Q: What does r2SCAN give for Co2FePd6 (space group C2/m)?
A: The ħω_p is 5.09 eV, the root-mean-square Fermi velocity is 4.71 ×10⁵ m/s, the ρ_0λ product is 12.3 ×10⁻¹⁶ Ω m², the minimum plasma frequency is 4.98 eV, the maximum Drude plasma frequency is 5.17 eV and the ρλ product along the best axis is 11.4 ×10⁻¹⁶ Ω m².

Task: estimate the r2SCAN result for Ce2Ru2Sn (space group Cmmm).
Answer: ħω_p 2.83 eV, root-mean-square Fermi velocity 3.13 ×10⁵ m/s, ρ_0λ product 21.1 ×10⁻¹⁶ Ω m², minimum plasma frequency 1.98 eV, maximum Drude plasma frequency 3.25 eV and ρλ product along the best axis 16.8 ×10⁻¹⁶ Ω m²

Q: What does r2SCAN give for BiHfZr (space group I4mm)?
A: The ħω_p is 2.78 eV, the root-mean-square Fermi velocity is 3.43 ×10⁵ m/s, the ρ_0λ product is 23.6 ×10⁻¹⁶ Ω m², the minimum plasma frequency is 2.61 eV, the maximum Drude plasma frequency is 3.10 eV and the ρλ product along the best axis is 20.1 ×10⁻¹⁶ Ω m².

Q: What does r2SCAN give for Al3CuRu2 (space group Cmmm)?
A: The ħω_p is 4.50 eV, the root-mean-square Fermi velocity is 5.47 ×10⁵ m/s, the ρ_0λ product is 16.3 ×10⁻¹⁶ Ω m², the minimum plasma frequency is 4.12 eV, the maximum Drude plasma frequency is 4.84 eV and the ρλ product along the best axis is 15.0 ×10⁻¹⁶ Ω m².

Task: estimate the r2SCAN result for Hf4PtZn3 (space group Pmm2).
Answer: ħω_p 3.32 eV, root-mean-square Fermi velocity 3.42 ×10⁵ m/s, ρ_0λ product 16.2 ×10⁻¹⁶ Ω m², minimum plasma frequency 1.86 eV, maximum Drude plasma frequency 4.15 eV and ρλ product along the best axis 11.3 ×10⁻¹⁶ Ω m²

Q: What does r2SCAN give for Mg2NbGa4 (space group I4/mmm)?
A: The ħω_p is 5.24 eV, the root-mean-square Fermi velocity is 7.24 ×10⁵ m/s, the ρ_0λ product is 13.7 ×10⁻¹⁶ Ω m², the minimum plasma frequency is 4.54 eV, the maximum Drude plasma frequency is 5.56 eV and the ρλ product along the best axis is 12.6 ×10⁻¹⁶ Ω m².

Task: estimate the r2SCAN result for La2MgSc (space group P4mm).
Answer: ħω_p 2.95 eV, root-mean-square Fermi velocity 3.31 ×10⁵ m/s, ρ_0λ product 19.7 ×10⁻¹⁶ Ω m², minimum plasma frequency 1.37 eV, maximum Drude plasma frequency 3.48 eV and ρλ product along the best axis 14.3 ×10⁻¹⁶ Ω m²

Q: What does r2SCAN give for CuYZr (space group P4/nmm)?
A: The ħω_p is 1.95 eV, the root-mean-square Fermi velocity is 2.68 ×10⁵ m/s, the ρ_0λ product is 38.4 ×10⁻¹⁶ Ω m², the minimum plasma frequency is 1.64 eV, the maximum Drude plasma frequency is 2.09 eV and the ρλ product along the best axis is 34.4 ×10⁻¹⁶ Ω m².

Q: What does r2SCAN give for Fe3Ir (space group Fm-3m)?
A: The ħω_p is 5.58 eV, the root-mean-square Fermi velocity is 7.27 ×10⁵ m/s, the ρ_0λ product is 12.8 ×10⁻¹⁶ Ω m² and the degree of spin polarization of the current is 39 %.

Q: What does r2SCAN give for Ni2Pd6Ag (space group P-6m2)?
A: The ħω_p is 5.11 eV, the root-mean-square Fermi velocity is 4.94 ×10⁵ m/s, the ρ_0λ product is 10.3 ×10⁻¹⁶ Ω m², the minimum plasma frequency is 2.14 eV, the maximum Drude plasma frequency is 6.07 eV and the ρλ product along the best axis is 7.27 ×10⁻¹⁶ Ω m².

Task: estimate the r2SCAN result for Al2AuPdTi2 (space group P-6m2).
Answer: ħω_p 3.71 eV, root-mean-square Fermi velocity 4.36 ×10⁵ m/s, ρ_0λ product 16.8 ×10⁻¹⁶ Ω m², minimum plasma frequency 3.08 eV, maximum Drude plasma frequency 4.72 eV and ρλ product along the best axis 11.3 ×10⁻¹⁶ Ω m²

Task: estimate the r2SCAN result for BaIr6Ga12 (space group R-3m).
Answer: ħω_p 3.39 eV, root-mean-square Fermi velocity 5.15 ×10⁵ m/s, ρ_0λ product 24.3 ×10⁻¹⁶ Ω m², minimum plasma frequency 2.88 eV, maximum Drude plasma frequency 3.62 eV and ρλ product along the best axis 22.2 ×10⁻¹⁶ Ω m²

Q: What does r²SCAN+rVV10 give for Ca2OSb2SrYb (space group I4mm)?
A: The ħω_p is 0.51 eV, the root-mean-square Fermi velocity is 2.00 ×10⁵ m/s, the ρ_0λ product is 720 ×10⁻¹⁶ Ω m², the minimum plasma frequency is 0.23 eV, the maximum Drude plasma frequency is 0.60 eV and the ρλ product along the best axis is 531 ×10⁻¹⁶ Ω m².

Task: estimate the r2SCAN result for Hf2Nb2Zn (space group I4/mmm).
Answer: ħω_p 5.15 eV, root-mean-square Fermi velocity 4.22 ×10⁵ m/s, ρ_0λ product 8.22 ×10⁻¹⁶ Ω m², minimum plasma frequency 3.36 eV, maximum Drude plasma frequency 5.84 eV and ρλ product along the best axis 6.30 ×10⁻¹⁶ Ω m²

Task: estimate the r2SCAN result for Cu2ScSi2 (space group I4/mmm).
Answer: ħω_p 4.55 eV, root-mean-square Fermi velocity 7.56 ×10⁵ m/s, ρ_0λ product 18.5 ×10⁻¹⁶ Ω m², minimum plasma frequency 4.17 eV, maximum Drude plasma frequency 4.72 eV and ρλ product along the best axis 18.4 ×10⁻¹⁶ Ω m²

Q: What does r²SCAN+rVV10 give for Ca4Te3 (space group R-3m)?
A: The ħω_p is 1.12 eV, the root-mean-square Fermi velocity is 3.46 ×10⁵ m/s, the ρ_0λ product is 140 ×10⁻¹⁶ Ω m², the minimum plasma frequency is 0.66 eV, the maximum Drude plasma frequency is 1.30 eV and the ρλ product along the best axis is 105 ×10⁻¹⁶ Ω m².

Q: What does r2SCAN give for CaLaAg2 (space group P4/mmm)?
A: The ħω_p is 4.80 eV, the root-mean-square Fermi velocity is 5.29 ×10⁵ m/s, the ρ_0λ product is 12.0 ×10⁻¹⁶ Ω m², the minimum plasma frequency is 4.63 eV, the maximum Drude plasma frequency is 5.12 eV and the ρλ product along the best axis is 11.0 ×10⁻¹⁶ Ω m².

Task: estimate the r2SCAN result for CSb3Ti5 (space group P6_3/mcm).
Answer: ħω_p 1.98 eV, root-mean-square Fermi velocity 1.69 ×10⁵ m/s, ρ_0λ product 23.3 ×10⁻¹⁶ Ω m², minimum plasma frequency 1.78 eV, maximum Drude plasma frequency 2.32 eV and ρλ product along the best axis 17.9 ×10⁻¹⁶ Ω m²

Task: estimate the r²SCAN+rVV10 result for Se5Sn5Te (space group C2/m).
Answer: ħω_p 2.95 eV, root-mean-square Fermi velocity 4.76 ×10⁵ m/s, ρ_0λ product 29.8 ×10⁻¹⁶ Ω m², minimum plasma frequency 2.27 eV, maximum Drude plasma frequency 3.45 eV and ρλ product along the best axis 23.5 ×10⁻¹⁶ Ω m²

Q: What does r2SCAN give for Cr2Ni9Zn (space group P4/mmm)?
A: The ħω_p is 3.15 eV, the root-mean-square Fermi velocity is 1.98 ×10⁵ m/s, the ρ_0λ product is 12.5 ×10⁻¹⁶ Ω m², the minimum plasma frequency is 2.78 eV, the maximum Drude plasma frequency is 3.32 eV and the ρλ product along the best axis is 11.0 ×10⁻¹⁶ Ω m².

Q: What does r2SCAN give for MoPt3 (space group Pmmn)?
A: The ħω_p is 3.88 eV, the root-mean-square Fermi velocity is 3.54 ×10⁵ m/s, the ρ_0λ product is 12.8 ×10⁻¹⁶ Ω m², the minimum plasma frequency is 2.02 eV, the maximum Drude plasma frequency is 5.61 eV and the ρλ product along the best axis is 6.22 ×10⁻¹⁶ Ω m².

Task: estimate the r2SCAN result for ZnPtAsO6 (space group P-31c).
Answer: ħω_p 1.39 eV, root-mean-square Fermi velocity 1.52 ×10⁵ m/s, ρ_0λ product 40.7 ×10⁻¹⁶ Ω m², minimum plasma frequency 1.23 eV, maximum Drude plasma frequency 1.66 eV and ρλ product along the best axis 30.4 ×10⁻¹⁶ Ω m²

Q: What does r2SCAN give for PtTe (space group Cmcm)?
A: The ħω_p is 6.28 eV, the root-mean-square Fermi velocity is 9.69 ×10⁵ m/s, the ρ_0λ product is 12.5 ×10⁻¹⁶ Ω m², the minimum plasma frequency is 2.90 eV, the maximum Drude plasma frequency is 8.82 eV and the ρλ product along the best axis is 6.70 ×10⁻¹⁶ Ω m².

Task: estimate the r2SCAN result for NiIr2Zn3 (space group Cmmm).
Answer: ħω_p 5.73 eV, root-mean-square Fermi velocity 6.52 ×10⁵ m/s, ρ_0λ product 10.6 ×10⁻¹⁶ Ω m², minimum plasma frequency 5.28 eV, maximum Drude plasma frequency 6.00 eV and ρλ product along the best axis 9.78 ×10⁻¹⁶ Ω m²

Task: estimate the r2SCAN result for Co3CuSc4 (space group P4/mmm).
Answer: ħω_p 4.25 eV, root-mean-square Fermi velocity 4.93 ×10⁵ m/s, ρ_0λ product 14.9 ×10⁻¹⁶ Ω m², minimum plasma frequency 3.94 eV, maximum Drude plasma frequency 4.40 eV and ρλ product along the best axis 13.5 ×10⁻¹⁶ Ω m²

Q: What does r2SCAN give for Al4CrFe7 (space group P-3m1)?
A: The ħω_p is 2.42 eV, the root-mean-square Fermi velocity is 2.21 ×10⁵ m/s, the ρ_0λ product is 22.3 ×10⁻¹⁶ Ω m², the minimum plasma frequency is 1.11 eV, the maximum Drude plasma frequency is 2.86 eV and the ρλ product along the best axis is 16.8 ×10⁻¹⁶ Ω m².

Task: estimate the r2SCAN result for AlBa2CaSn2 (space group Ibam).
Answer: ħω_p 1.92 eV, root-mean-square Fermi velocity 3.10 ×10⁵ m/s, ρ_0λ product 46.0 ×10⁻¹⁶ Ω m², minimum plasma frequency 1.19 eV, maximum Drude plasma frequency 2.59 eV and ρλ product along the best axis 30.0 ×10⁻¹⁶ Ω m²

Task: estimate the r2SCAN result for Mg5Zr (space group P-1).
Answer: ħω_p 4.23 eV, root-mean-square Fermi velocity 5.05 ×10⁵ m/s, ρ_0λ product 14.9 ×10⁻¹⁶ Ω m², minimum plasma frequency 3.62 eV, maximum Drude plasma frequency 4.92 eV and ρλ product along the best axis 11.5 ×10⁻¹⁶ Ω m²

Q: What does r2SCAN give for ordered RhSn0.5Ge0.5 (space group P2_1/c)?
A: The ħω_p is 3.82 eV, the root-mean-square Fermi velocity is 4.58 ×10⁵ m/s, the ρ_0λ product is 16.9 ×10⁻¹⁶ Ω m², the minimum plasma frequency is 2.51 eV, the maximum Drude plasma frequency is 5.07 eV and the ρλ product along the best axis is 10.4 ×10⁻¹⁶ Ω m².

Task: estimate the r2SCAN result for CaAcOsO6 (space group P312).
Answer: ħω_p 1.10 eV, root-mean-square Fermi velocity 1.15 ×10⁵ m/s, ρ_0λ product 51.3 ×10⁻¹⁶ Ω m², minimum plasma frequency 0.93 eV, maximum Drude plasma frequency 1.38 eV and ρλ product along the best axis 33.3 ×10⁻¹⁶ Ω m²

Task: estimate the r2SCAN result for Ti9C2N4 (space group P-3c1).
Answer: ħω_p 2.59 eV, root-mean-square Fermi velocity 2.04 ×10⁵ m/s, ρ_0λ product 16.3 ×10⁻¹⁶ Ω m², minimum plasma frequency 2.55 eV, maximum Drude plasma frequency 2.61 eV and ρλ product along the best axis 15.8 ×10⁻¹⁶ Ω m²

Task: estimate the r2SCAN result for Ti6WZn5 (space group Cmmm).
Answer: ħω_p 2.12 eV, root-mean-square Fermi velocity 1.96 ×10⁵ m/s, ρ_0λ product 22.7 ×10⁻¹⁶ Ω m², minimum plasma frequency 1.40 eV, maximum Drude plasma frequency 2.56 eV and ρλ product along the best axis 15.9 ×10⁻¹⁶ Ω m²